Computed values

At the GGA-PBE level, the (010) surface of RuTiO4 (Cmmm) (6.7 Å film) shows a net magnetic moment of 0.3 μB/atom.
At the GGA-PBE level, FeCo$_4$ intermetallic (No. 139) shows a net magnetic moment of 1.8 μB/atom. Experiment gives Fe0.2Co0.8 (alloy) a saturation moment per atom of 1.95 μB.
At the PBE0@PBE level, a sheet of Na2ReI6 (R-3) (2 layers) shows a net magnetic moment of 0.3 μB/atom.
At the GGA-PBEsol level, the neodymium gallium oxide NdGaO$_3$ (No. 167) shows a net magnetic moment of 0.6 μB/atom.
At the GGA-PBE level, the (001) facet of Co (No. 225) (thickness t = 8.7 Å) shows a net magnetic moment of 1.7 μB/atom.
At the MS2 level, the (10$\bar{1}$0) facet of NiAs-type VP (thickness t = 8.1 Å) (remark: doubtful) shows a net magnetic moment of 0.3 μB/atom.
At the GGA-PBEsol level, the (10-10) surface of Mn2P (P-62m) (20.8 Å film) shows a net magnetic moment of 1.2 μB/atom.
At the LDA level, the (100) facet of MnGaSn intermetallic (No. 129) (thickness t = 6.1 Å) shows a net magnetic moment of 0.8 μB/atom.
At the GGA-PBEsol level, a (001) slab of Co$_3$Pd$_2$ intermetallic (~8 Å thick ({210} of the parent cubic lattice), outermost Pd replaced by Ni) shows a net magnetic moment of 1.3 μB/atom.
At the GGA-PBEsol level, a (10$\bar{1}$0) slab of MnBi intermetallic (around 11 Å in thickness) shows a net magnetic moment of 1.8 μB/atom.
At the GGA-PBEsol level, the (10$\bar{1}$0) facet of NiAs-type CrSb (No. 194) (thickness t = 13.9 Å) shows a net magnetic moment of 1.5 μB/atom.
At the GGA-PBE level, the (001) surface of MnAu2 (I4/mmm) (8.6 Å film) shows a net magnetic moment of 1.5 μB/atom.
At the LDA (VWN) level, a 2D form of 2H-VS$_2$ (No. 194) (1L) shows a net magnetic moment of 0.1 μB/atom.
At the HSE03 level, V$_2$Sn$_2$S$_6$TeSe (No. 156) shows a net magnetic moment of 0.2 μB/atom.
According to AM05, the (110) facet of molybdenum nickel silicide MoNiSi (No. 216) (thickness t = 9.9 Å) has a net magnetic moment of 0.3 μB/atom.
According to GGA-PBE, the yttrium iron boride YFe$_2$B$_2$ (No. 139) has a net magnetic moment of 0.3 μB/atom.
According to HSE06, K4MnZnTe4 (I222) has a net magnetic moment of 0.5 μB/atom.
According to LDA, the (11$\bar{2}$0) facet of CoAg intermetallic (No. 187) (thickness t = 4.1 Å) has a net magnetic moment of 0.9 μB/atom.
According to HSE06+D3(BJ)-ATM, a (100) slab of vanadium oxide VO$_2$ (about 11 Å thick, with selenium in place of the outermost oxygen) has a net magnetic moment of 0.4 μB/atom.
According to LDA, the (110) facet of inverse Heusler Mn$_2$RuSi (thickness t = 4.1 Å) has a net magnetic moment of 2.0 μB/atom.
According to GGA-PBEsol, a (001) slab of IrCo intermetallic (~9 Å thick ({311} of the parent cubic lattice), outermost Ir replaced by Ru) (remark: doubtful) has a net magnetic moment of 0.7 μB/atom.
According to r²SCAN+rVV10, the (110) surface of VNbO4 (I41md) (7.0 Å film) has a net magnetic moment of 0.3 μB/atom.
According to r²SCAN, the hafnium manganese arsenide Hf$_2$MnAs$_2$ (No. 8) has a net magnetic moment of 0.7 μB/atom.
At the r²SCAN level, L11 NiCu (No. 166) shows a net magnetic moment of 0.2 μB/atom.
According to r²SCAN, a 2D form of vanadium tin selenide VSnSe$_4$ (No. 12) (2 monolayers) has a net magnetic moment of 0.2 μB/atom.
At the r²SCAN level, the (110) facet of CsCl-type TiCo (thickness t = 10.5 Å) (remark: doubtful) shows a net magnetic moment of 0.2 μB/atom.
At the GGA-PBE level, the (0001) surface of EuCd2As2 (P-3m1) (7.3 Å film) shows a net magnetic moment of 1.4 μB/atom.
At the HSE03 level, Nb4CrN5 (I4/mmm) (remark: not the ground state) shows a net magnetic moment of 0.3 μB/atom.
At the GGA-PBEsol level, the (110) facet of Heusler MnNi$_2$Sb (No. 225) (thickness t = 4.2 Å) shows a net magnetic moment of 1.2 μB/atom.
At the BLYP level, the (0001) surface of C40 VSi2 (P6422) (8.4 Å film) shows a net magnetic moment of 0.2 μB/atom.
At the r²SCAN level, the (001) surface of LiCu2F5 (Cmcm) (14.6 Å film) shows a net magnetic moment of 0.2 μB/atom.
At the GGA-PBEsol level, the (110) facet of RhCoAl$_2$ intermetallic (No. 123) (thickness t = 6.2 Å) shows a net magnetic moment of 0.1 μB/atom.